DFT results

Compound & Symmetry & System & Theory & Remark & Energy relative to the C2/m order [meV/atom] \\
\hline
CdZnMg$_{2}$O$_{4}$ & P1 & Cm order & LDA (VWN) & doubtful: it includes the strain energy of another functional's geometry & 0.030 \\
ZrSeTe & C2 & - & LDA & doubtful: it includes the strain energy of another functional's geometry & 5.031 \\
SnPbTe$_{2}$ & P$\bar{1}$ & P-1 order & PBEsol & - & 0.911 \\
Li2SnI4 & P1 & P1 order with 38% unlike pairs & PET-OMAD-S+D3(BJ) (machine-learned potential) & - & 1.802 \\
SnGe$_{3}$P$_{4}$ & Pm & - & vdW-DF2 & doubtful: it includes the strain energy of another functional's geometry & 3.820 \\
PbZrSr$_{2}$O$_{6}$ & Pmna & - & TPSSh & doubtful: it includes the strain energy of another functional's geometry & 2.816 \\
Co2PdSe4 & P1 & P1 order & r2SCAN+rVV10 & doubtful: it includes the strain energy of another functional's geometry & 28.78 \\
TiHfSe$_{4}$ & C2 & - & HSEsol & doubtful: it includes the strain energy of another functional's geometry & 0.565 \\
CuAgN2C2O2 & P-1 & P-1 order with 0% unlike pairs & MACE-MPA-0 (machine-learned potential) & doubtful: it includes the strain energy of another functional's geometry & 71.93 \\
ZrICl & P1 & Cm order & r2SCAN+D3(BJ)+SOC & doubtful: it includes the strain energy of another functional's geometry & 37.22 \\
Sc$_{2}$GeSe$_{4}$ & P1 & P1 order with 50% unlike pairs & PBEsol & - & -3.180 \\
Cd5S2Se2Te & P1 & - & HSEsol & doubtful: it includes the strain energy of another functional's geometry & -3.472 \\